DFT results

methylated a-SiO₂ representing SiOCH, with surface densities of 2.8 nm⁻² for Si-CH₃ and 1.4 nm⁻² for OH, butylsilane adsorbed, cell footprint 1.45 nm², gas pressure set to 10 Pa; transition-state theory on rev-vdW-DF2//r2SCAN+rVV10 (remark: not checked against measurements; one patch of a glass that a learned potential made; the slab may have a lower form); log10 θeq of the intact molecule at 250 °C, neglecting reactions: -8.7